Calculations on a (110) slab of Ca2O7V2 (C2/m) (slab thickness = 5.6 Å) with DFT-PBEsol yield a surface energy σ of 0.58 J/m2.
Calculations on the (001) surface of ErVO4 (I41/a) (5.5 Å film) with PET-OMat-S (machine-learned potential) yield a surface energy σ of 0.62 J/m2.
With SCAN+rVV10, we obtain for a (10-10) slab of In3PdRh2Y3 (P-62m) (slab thickness = 12.9 Å) (remark: doubtful: it includes the strain energy of another functional's geometry) a surface energy σ of 1.55 J/m2.
With DFT-HSE06, we obtain for a (110) slab of CuMgPd2 (Fm-3m) (slab thickness = 8.6 Å) (remark: doubtful: it includes the strain energy of another functional's geometry) a surface energy σ of 1.30 J/m2.